DFT results

According to PBEsol + a Boltzmann-Landauer line model, a polycrystalline Ir (fcc) line with a 1 nm nonconducting liner (trench twice as deep as wide, 295 K, diffuse walls, grain length a third of the conductor's width) (remark: not checked against measurements; some of the line model's inputs missed their lab checks) has a resistance per length (12 nm wide trench) of 1070 Ω/μm.
According to PBEsol + a Boltzmann-Landauer line model, a polycrystalline fcc Cu interconnect line with a 0.5 nm nonconducting liner (trench twice as deep as wide, 295 K, diffuse walls, grains as long as the conductor is wide) (remark: not checked against measurements; some of the line model's inputs missed their lab checks; the grain boundaries' resistance may not be converged; the grain boundaries' resistance may depend on the cell) has a resistance per length (8 nm wide trench) of 994 Ω/μm, a resistance per length (10 nm wide trench) of 501 Ω/μm, a resistance per length (15 nm wide trench) of 152 Ω/μm, a resistance per length (20 nm wide trench) of 67.3 Ω/μm and a resistance per length (50 nm wide trench) of 5.99 Ω/μm.
According to r2SCAN + a Boltzmann-Landauer line model, a polycrystalline Rh (fcc) line with a 1 nm nonconducting liner (trench twice as deep as wide, 295 K, diffuse walls, no grain boundaries) (remark: not checked against measurements; some of the line model's inputs missed their lab checks; the functionals differ widely on the bulk resistivity) has a resistance per length (12 nm wide trench) of 290 Ω/μm.
At the PBEsol + SOC + a Boltzmann-Landauer line model level, a polycrystalline fcc Au interconnect line with no liner (trench depth = 2 × width, 295 K, diffuse wall scattering, grains as long as the line is wide) (remark: not checked against measurements; some of the line model's inputs missed their lab checks; the grain boundaries' resistance may not be converged; the grain boundaries' resistance may depend on the cell) shows a resistance per length (8 nm wide trench) of 1090 Ω/μm, a resistance per length (10 nm wide trench) of 585 Ω/μm, a resistance per length (15 nm wide trench) of 194 Ω/μm, a resistance per length (20 nm wide trench) of 90.1 Ω/μm and a resistance per length (50 nm wide trench) of 9.00 Ω/μm.
According to PBEsol + a Boltzmann-Landauer line model, a polycrystalline Al (fcc) line with a 2 nm nonconducting liner (trench depth = 2 × width, 295 K, diffuse wall scattering, grains as long as the line is wide) (remark: not checked against measurements; some of the line model's inputs missed their lab checks) has a resistance per length (10 nm wide trench) of 1230 Ω/μm, a resistance per length (15 nm wide trench) of 276 Ω/μm, a resistance per length (20 nm wide trench) of 109 Ω/μm and a resistance per length (50 nm wide trench) of 8.44 Ω/μm.
At the LAK + a Boltzmann-Landauer line model level, a polycrystalline C11b WSi2 interconnect line with a 0.5 nm nonconducting liner (trench depth = 2 × width, 295 K, diffuse wall scattering, grains as long as the line is wide) (remark: not checked against measurements; some of the line model's inputs missed their lab checks; the grain boundaries' resistance may depend on the cell; the grain boundaries' resistance may not be converged; another form of a grain boundary would change it) shows a resistance per length (8 nm wide trench) of 30900 Ω/μm, a resistance per length (10 nm wide trench) of 15000 Ω/μm, a resistance per length (15 nm wide trench) of 4200 Ω/μm, a resistance per length (20 nm wide trench) of 1740 Ω/μm and a resistance per length (50 nm wide trench) of 117 Ω/μm.
According to PBEsol + a Boltzmann-Landauer line model, a polycrystalline Ag (fcc) line with a 0.5 nm nonconducting liner (trench depth = 2 × width, 295 K, diffuse wall scattering, grains as long as the line is wide) (remark: not checked against measurements; some of the line model's inputs missed their lab checks; the grain boundaries' resistance may not be converged; the grain boundaries' resistance may depend on the cell) has a resistance per length (8 nm wide trench) of 1160 Ω/μm, a resistance per length (10 nm wide trench) of 584 Ω/μm, a resistance per length (15 nm wide trench) of 175 Ω/μm, a resistance per length (20 nm wide trench) of 76.7 Ω/μm and a resistance per length (50 nm wide trench) of 6.53 Ω/μm.
At the LAK + a Boltzmann-Landauer line model level, a polycrystalline hcp Ru interconnect line with a 0.5 nm nonconducting liner (trench depth = 2 × width, 295 K, diffuse wall scattering, grains as long as the line is wide) (remark: not checked against measurements; some of the line model's inputs missed their lab checks; the functionals differ widely on the bulk resistivity; the grain boundaries' resistance may not be converged) shows a resistance per length (8 nm wide trench) of 2200 Ω/μm, a resistance per length (10 nm wide trench) of 1160 Ω/μm, a resistance per length (15 nm wide trench) of 389 Ω/μm, a resistance per length (20 nm wide trench) of 187 Ω/μm and a resistance per length (50 nm wide trench) of 21.5 Ω/μm.
According to r2SCAN + a Boltzmann-Landauer line model, a polycrystalline fluorite NiSi2 interconnect line with a 1 nm nonconducting liner (trench depth = 2 × width, 295 K, diffuse wall scattering, grains as long as the line is wide) (remark: not checked against measurements; some of the line model's inputs missed their lab checks; the grain boundaries' resistance may not be converged) has a resistance per length (8 nm wide trench) of 10400 Ω/μm, a resistance per length (10 nm wide trench) of 4820 Ω/μm, a resistance per length (15 nm wide trench) of 1320 Ω/μm, a resistance per length (20 nm wide trench) of 556 Ω/μm, a resistance per length (50 nm wide trench) of 45.7 Ω/μm and a resistance per length (12 nm wide trench) of 2650 Ω/μm.
According to LAK + a Boltzmann-Landauer line model, a polycrystalline MnP-type NiSi interconnect line with 1 nm of nonconducting liner (trench twice as deep as wide, 295 K, diffuse walls, no grain boundaries) (remark: not checked against measurements; some of the line model's inputs missed their lab checks) has a resistance per length (12 nm wide trench) of 835 Ω/μm.
According to LAK + a Boltzmann-Landauer line model, a polycrystalline bcc W interconnect line with a 0.5 nm nonconducting liner (trench depth = 2 × width, 295 K, diffuse wall scattering, grains as long as the line is wide) (remark: not checked against measurements; some of the line model's inputs missed their lab checks) has a resistance per length (8 nm wide trench) of 3960 Ω/μm, a resistance per length (10 nm wide trench) of 1980 Ω/μm, a resistance per length (15 nm wide trench) of 593 Ω/μm, a resistance per length (20 nm wide trench) of 261 Ω/μm and a resistance per length (50 nm wide trench) of 22.9 Ω/μm.